Compound & Symmetry & System & Method & D(E) averaged from about 0.2 eV below to about 0.2 eV above E$_{F}$ [states/eV per atom] \\
\hline
RhSc$_{6}$As$_{2}$ & P$\bar{6}$2m, no. 189 & (10$\bar{1}$0) surface plane, slab thickness = 19.0 Å & HSE06 & 0.730 \\
Sn$_{2}$InPd$_{2}$Au & P$\bar{3}$m1, no. 164 & (11$\bar{2}$0) surface plane, slab thickness = 4.6 Å & HSE06 & 0.339 \\